According to PBEsol, v_Ga^0 (site 3 of 4) in Ga4Al2N5P (Cm) (36-atom simulation cell) (remark: doubtful) has a computed largest spacing between adjacent energy levels near the Fermi level of 0.363 eV.
At the HSE06 level, v_Cs^0 (8-fold site) in Cs3AgF4 (Immm) (32-atom simulation cell) shows a computed largest spacing between adjacent energy levels near the Fermi level of 3.136 eV, a computed highest occupied to lowest unoccupied eigenvalue gap of 0.018 eV, a net spin magnetisation per cell of 1 Bohr magnetons and a largest single-site spin moment (m_max) of 0.305 Bohr magnetons.
At the HSE06 level, Pb_Al in Sr3Al2As4 (C2/c) (1 out of 8) shows a computed largest spacing between adjacent energy levels near the Fermi level of 0.485 eV, a computed highest occupied to lowest unoccupied eigenvalue gap of 0.343 eV, a net spin magnetisation per cell of 1 Bohr magnetons and a largest single-site spin moment (m_max) of 0.104 Bohr magnetons.
According to r2SCAN+rVV10, Ag3AsS4 (Pmn21) has a computed largest spacing between adjacent energy levels near the Fermi level of 0.837 eV and a computed highest occupied to lowest unoccupied eigenvalue gap of 0.808 eV.